{"compound": "F-43m YPtSb(110) on F-43m AlP(110)", "method": "r2SCAN+rVV10", "separation work [J/m²]": 1.24, "closest atomic contact across the interface [Å]": 2.47, "potential step due to the interface dipole [eV]": -1.36}
{"compound": "CaSc₂O₄(001) [Pnma] covered by In(110) [I4/mmm]", "method": "r2SCAN+rVV10", "remark": "this method failed a lab check: work of separation", "separation work [J/m²]": 0.784}
{"compound": "Te(101̄0) [P3₁21] covered by Cu₂ZnSiS₄(010) [Pmn2₁]", "method": "r2SCAN+rVV10", "separation work [J/m²]": 0.413, "closest atomic contact across the interface [Å]": 2.61, "potential step due to the interface dipole [eV]": 0.455}
{"compound": "ζ-Fe2N-structured Mo₂C(101)–Mg(0001) interface", "method": "r2SCAN+rVV10", "ideal work of separation (W_sep) [J/m²]": 2.63, "adhesion work (no more than twice the surface energy of the metal) [J/m²]": 1.33, "wetting angle θ [deg]": 0, "separation between the metal and substrate slabs [Å]": 1.84}
{"compound": "CdP₂(110) [Pna2₁] covered by PdHg(101) [P4/mmm]", "method": "r2SCAN+rVV10", "remark": "this method failed a lab check: work of separation", "separation work [J/m²]": 1.21}
{"compound": "CuAu₃(110) [Pm3̄m] covered by Co₂FeGa(110) [Fm3̄m]", "method": "r2SCAN+rVV10", "separation work [J/m²]": 3.08, "closest atomic contact across the interface [Å]": 2.57, "work function of Co₂FeGa minus that of CuAu₃ [eV]": -0.366}
{"compound": "ZrRu(110) [Pm3̄m] covered by FeAl₆(001) [Cmcm]", "method": "r2SCAN+rVV10", "separation work [J/m²]": 3.40, "closest atomic contact across the interface [Å]": 2.42, "work function of FeAl₆ minus that of ZrRu [eV]": 0.343}
{"compound": "Sr₃V₂O₈(0001) [R3̄m] covered by MoO₂(100) [P4₂/mnm], lattice match 2", "method": "r2SCAN+rVV10", "remark": "this method failed a lab check: work of separation", "separation work [J/m²]": 0.505}
{"compound": "Pnma TiSi(210) on Fm-3m PbSe(100)", "method": "r2SCAN+rVV10", "remark": "this method failed a lab check: work of separation", "separation work [J/m²]": 0.926}
{"compound": "Sc₂O₂S(0001) [P6₃/mmc] covered by InGaAs₂(001) [P4̄m2] [zincblende (100)]", "method": "r2SCAN+rVV10", "separation work [J/m²]": 0.504, "closest atomic contact across the interface [Å]": 1.98, "potential step due to the interface dipole [eV]": 0.914}
{"compound": "C2/c Ta2O5(100) on R-3 MgPdF6(01-12)", "method": "r2SCAN+rVV10", "separation work [J/m²]": 0.561, "closest atomic contact across the interface [Å]": 2.22, "potential step due to the interface dipole [eV]": 0.0402}
{"compound": "La(0001) [P6₃/mmc] covered by CuAl₂(211) [I4/mcm]", "method": "r2SCAN+rVV10", "separation work [J/m²]": 2.48, "closest atomic contact across the interface [Å]": 2.89, "work function of CuAl₂ minus that of La [eV]": 0.877}
{"compound": "V₂AlC(101̄0) [P6₃/mmc] covered by NdTe(100) [Fm3̄m]", "method": "r2SCAN+rVV10", "separation work [J/m²]": 1.19, "closest atomic contact across the interface [Å]": 2.50, "work function of NdTe minus that of V₂AlC [eV]": -0.847}
{"compound": "Cmcm ScSi(111) on R-3m PtCoO2(01-12)", "method": "r2SCAN+rVV10", "separation work [J/m²]": 2.96, "closest atomic contact across the interface [Å]": 1.78, "work function of ScSi minus that of PtCoO₂ [eV]": -0.922}
{"compound": "ZnTe(110) [F4̄3m] covered by ThSe₂(101) [Pnma]", "method": "r2SCAN+rVV10", "separation work [J/m²]": 0.457, "closest atomic contact across the interface [Å]": 2.57, "potential step due to the interface dipole [eV]": 0.226}
{"compound": "MgAl₂C₂(0001) [P3̄m1] covered by Na₂S(111) [Fm3̄m]", "method": "r2SCAN+rVV10", "separation work [J/m²]": 0.310, "closest atomic contact across the interface [Å]": 2.90, "potential step due to the interface dipole [eV]": -1.11}
{"compound": "I41/amd CaCrO4(100) on P-1 Te3SeO8(001)", "method": "r2SCAN+rVV10", "separation work [J/m²]": 0.380, "closest atomic contact across the interface [Å]": 2.45, "potential step due to the interface dipole [eV]": 0.944}
{"compound": "B(112̄0) [R3̄m] covered by Ba₃As₁₄(010) [P2₁/c]", "method": "r2SCAN+rVV10", "separation work [J/m²]": 1.40, "closest atomic contact across the interface [Å]": 2.08, "potential step due to the interface dipole [eV]": 0.730}
{"compound": "SmRh(110) [Pm3̄m] covered by TaSb₂(101̄) [C2/m]", "method": "r2SCAN+rVV10", "separation work [J/m²]": 1.98, "closest atomic contact across the interface [Å]": 2.59, "work function of TaSb₂ minus that of SmRh [eV]": 1.46}
{"compound": "MgSe₂(110) [Pa3̄] covered by ScTaO₄(110) [P2/c]", "method": "r2SCAN+rVV10", "separation work [J/m²]": 0.839, "closest atomic contact across the interface [Å]": 2.02, "potential step due to the interface dipole [eV]": -0.438}
{"compound": "BiSe₂(101̄) [C2/m] covered by Ag₂BaSnS₄(010) [I222]", "method": "r2SCAN+rVV10", "separation work [J/m²]": 0.445, "closest atomic contact across the interface [Å]": 2.68, "potential step due to the interface dipole [eV]": -0.0326}
{"compound": "Im-3m Na(110) on C2/m TaAs2(20-1), fit 2", "method": "r2SCAN+rVV10", "separation work [J/m²]": 1.50, "closest atomic contact across the interface [Å]": 2.82, "work function of Na minus that of TaAs₂ [eV]": -2.26}
{"compound": "P63/mmc Ti2AlC(0001) on Fm-3m Cu(111), fit 2", "method": "r2SCAN+rVV10", "separation work [J/m²]": 4.29, "closest atomic contact across the interface [Å]": 2.50, "work function of Ti₂AlC minus that of Cu [eV]": -0.214}
{"compound": "CrO₂(110) [P4₂/mnm] covered by NiAl(110) [Pm3̄m]", "method": "r2SCAN+rVV10", "separation work [J/m²]": 3.43, "closest atomic contact across the interface [Å]": 1.89, "work function of NiAl minus that of CrO₂ [eV]": -1.13}
{"compound": "Si(111) [Fd3̄m] covered by Si₃N₄(0001) [P6₃/m]", "method": "r2SCAN+rVV10", "separation work [J/m²]": 2.80, "closest atomic contact across the interface [Å]": 1.78, "potential step due to the interface dipole [eV]": -0.429}
{"compound": "orthorhombic perovskite-structured NaTaO₃(001)–Pt₃Sn(111) interface", "method": "r2SCAN+rVV10", "remark": "this method failed a lab check: a work of adhesion's change between two substrates", "ideal work of separation (W_sep) [J/m²]": 0.730, "adhesion work (no more than twice the surface energy of the metal) [J/m²]": 0.732, "wetting angle θ [deg]": 125}
{"compound": "Ca₄Bi₂O(001) [I4/mmm] covered by GdTaO₄(111̄) [P2/c]", "method": "r2SCAN+rVV10", "separation work [J/m²]": 0.685, "closest atomic contact across the interface [Å]": 2.31, "potential step due to the interface dipole [eV]": -0.278}
{"compound": "La(0001) [P6₃/mmc] covered by Na(111) [Im3̄m]", "method": "r2SCAN+rVV10", "separation work [J/m²]": 0.812, "closest atomic contact across the interface [Å]": 3.67, "work function of Na minus that of La [eV]": -0.723}
{"compound": "Rb₂HgO₂(001) [I4/mmm] covered by ZrO₂(001) [P4₂/nmc]", "method": "r2SCAN+rVV10", "separation work [J/m²]": 0.211, "closest atomic contact across the interface [Å]": 3.01, "potential step due to the interface dipole [eV]": 0.642}
{"compound": "P63/mmc Be(0001) on Fm-3m TiN(100)", "method": "r2SCAN+rVV10", "separation work [J/m²]": 1.58, "closest atomic contact across the interface [Å]": 1.73, "work function of Be minus that of TiN [eV]": 2.53}
{"compound": "BiVO₄(110) [C2/c] covered by BiO₂(001) [C2/c], lattice match 2", "method": "r2SCAN+rVV10", "separation work [J/m²]": 0.881, "closest atomic contact across the interface [Å]": 2.13, "potential step due to the interface dipole [eV]": 0.724}
{"compound": "TiTc(111) [Pm3̄m] covered by Au(111) [Fm3̄m]", "method": "r2SCAN+rVV10", "separation work [J/m²]": 3.58, "closest atomic contact across the interface [Å]": 2.62, "work function of Au minus that of TiTc [eV]": 1.42}